Computed values

a-GaZnO (Ga:Zn = 1:5), O atom (neighbours Zn at 1.96 Å (which has 4 O), Zn at 1.98 Å (4 O), Zn at 1.98 Å (4 O), Zn at 2.07 Å (4 O); 2.46 Å from the defect) with the most spin in its sphere at interstitial H (charge 0; as H on metal; nearest metals Zn at 1.7 Å, Zn at 1.8 Å, Zn at 3.1 Å, Zn at 3.3 Å and Ga at 3.3 Å) by r²SCAN (remark: a learned potential made the glass; the structure isn't a minimum in HSE06; this form is never the stable one in HSE06) => s-projected atomic spin population (PAW sphere) 0.004 electrons, p-orbital spin population in the atom's PAW sphere 0.147 electrons